Simulation summary

GGA-PBEsol gives a neutral arsenic monovacancy in CuAu-ordered Ga₂PAs (cell size N_atoms = 32) a theoretical gap between the highest occupied and lowest unoccupied levels of 0.000 eV.
HSE06@PBE gives an antimony-on-germanium substitution in SiGeN₂O [P2₁] (1 out of 6) a theoretical gap between the highest occupied and lowest unoccupied levels of 1.322 eV, a net spin magnetization integrated over the cell of 1 μ_B and a max. atomic spin moment m_s of 0.182 μ_B.
GGA-PBEsol gives a neutral Si vacancy (next to 1 Ge and 3 Si) in SiGe [Ama2] (32-atom cell) (remark: doubtful: a label or description may not fit the structure that was computed) a theoretical gap between the highest occupied and lowest unoccupied levels of 0.000 eV.
GGA-PBE gives a neutral Mo vacancy (site 1 of 3) in WMo3Te8 [Pmm2] (24-atom cell) a theoretical gap between the highest occupied and lowest unoccupied levels of 0.000 eV.